Calculated properties

K3VO3Se in No. 161 | r²SCAN | ab-plane effective electron mass 12 m_e | c-axis electron effective mass 12 m_e
Ca2GaTaO6 in No. 12 | r²SCAN | electron mass 10° off the a-axis 0.79 m_e | electron effective mass along [010] 0.94 m_e | electron effective mass at 10° from the normal to the ab plane 0.96 m_e
AcAgCl4 in No. 12 | r2SCAN+rVV10 | electron effective mass perpendicular to the ab plane 0.44 m_e | electron effective mass along [010] 0.51 m_e | me* along a 0.64 m_e
PdSBr2 in No. 2 | r2SCAN+rVV10 | electron effective mass me* at 20° to [110] 0.50 m_e | electron effective mass me* at 9° to [101] 1.4 m_e | electron mass 24° off the a-axis 4.6 m_e